{"formula": "gaseous AsMe2(SMe)", "case": "name: (methanethiolato)dimethylarsine", "xc": "ωB97M-V//ωB97X-D3(BJ)", "remark": "the ion is at best metastable", "As 4p character of the excess-electron orbital in the relaxed anion [%]": 59, "S 3p character of the excess-electron orbital in the relaxed anion [%]": 30, "H 1s character of the excess-electron orbital in the relaxed anion [%]": 5, "excess-electron orbital RMS radius (optimised anion) [Å]": 2.4}
{"formula": "gaseous As(OEt)2", "case": "name: diethoxoarsenic", "xc": "ωB97M-V//ωB97X-D3(BJ)", "As 4p character of the excess-electron orbital in the relaxed anion [%]": 90, "O 2p character of the excess-electron orbital in the relaxed anion [%]": 4, "excess-electron orbital RMS radius (optimised anion) [Å]": 1.8}
{"formula": "gaseous AsClBr", "case": "name: bromochloroarsenic", "xc": "ωB97M-V//ωB97X-D3(BJ)", "remark": "a ground state's spin is unsure", "As 4p character of the excess-electron orbital in the relaxed anion [%]": 85, "Br 4p character of the excess-electron orbital in the relaxed anion [%]": 7, "Cl 3p character of the excess-electron orbital in the relaxed anion [%]": 6, "excess-electron orbital RMS radius (optimised anion) [Å]": 1.8}
{"formula": "gaseous AsH2(CF3)", "case": "name: (trifluoromethyl)arsine", "xc": "ωB97M-V//ωB97X-D3(BJ)", "remark": "the ion is at best metastable", "As 4p character of the excess-electron orbital in the relaxed anion [%]": 59, "C 2s character of the excess-electron orbital in the relaxed anion [%]": 16, "C 2p character of the excess-electron orbital in the relaxed anion [%]": 10, "F 2p character of the excess-electron orbital in the relaxed anion [%]": 6, "fraction of the relaxed anion's excess-electron orbital outside the occupied free-atom shells [%]": 9, "excess-electron orbital RMS radius (optimised anion) [Å]": 2.1}
{"formula": "gaseous AsHBr", "case": "name: bromohydridoarsenic", "xc": "ωB97M-V//ωB97X-D3(BJ)", "As 4p character of the excess-electron orbital in the relaxed anion [%]": 92, "Br 4p character of the excess-electron orbital in the relaxed anion [%]": 7, "excess-electron orbital RMS radius (optimised anion) [Å]": 1.8}
{"formula": "gaseous As(NMe2)2", "case": "name: bis(dimethylamido)arsenic", "xc": "ωB97M-V//ωB97X-D3(BJ)", "As 4p character of the excess-electron orbital in the relaxed anion [%]": 94, "excess-electron orbital RMS radius (optimised anion) [Å]": 1.8}
{"formula": "gaseous AsPhCl2", "case": "name: dichloro(phenyl)arsine", "xc": "ωB97M-V//ωB97X-D3(BJ)", "As 4p character of the excess-electron orbital in the relaxed anion [%]": 73, "Cl 3p character of the excess-electron orbital in the relaxed anion [%]": 15, "C 2p character of the excess-electron orbital in the relaxed anion [%]": 10, "excess-electron orbital RMS radius (optimised anion) [Å]": 2.0}
{"formula": "gaseous AsHMe", "case": "name: hydrido(methyl)arsenic", "xc": "ωB97M-V//ωB97X-D3(BJ)", "As 4p character of the excess-electron orbital in the relaxed anion [%]": 95, "excess-electron orbital RMS radius (optimised anion) [Å]": 1.8}